DFT results

Within r²SCAN, the (21-34) face of La3TbO6 [R-3, No. 148] (remark: 4f levels left out) is found to have an E_vac − E_VBM of 4.27 eV.
The (100) face of Sn2Te5 [C2/m, No. 12] was studied in r²SCAN, where its E_vac − E_VBM equals 4.80 eV.
Within r²SCAN, the (01-1) surface of TaBr4Cl [P-1] is found to have an E_vac − E_VBM of 7.24 eV.
Within r²SCAN, the (0001) face of ilmenite-type CuVO3 [R-3, No. 148] is found to have an E_vac − E_VBM of 4.83 eV.
The (102) face of Zn4O3Te [I-42m, No. 121] was studied in r²SCAN, where its E_vac − E_VBM equals 5.68 eV.
The (100) face of sulvanite-type copper tantalum selenide was studied in r²SCAN+rVV10, where its E_vac − E_VBM equals 4.71 eV.
The (10-14) face of praseodymium gallate [R-3c, No. 167] was studied in r²SCAN (remark: 4f levels left out), where its E_vac − E_VBM equals 6.55 eV.
The (010) face of silicon monoselenide [Cmcm, No. 63] was studied in r²SCAN, where its E_vac − E_VBM equals 4.65 eV.